compound	symmetry	method	distance to the next valence band of its spin [eV]
magnesium chromium tin oxide (Mg₃₀CrSnO₃₂)	P4/mmm, #123	r²SCAN+U	0.60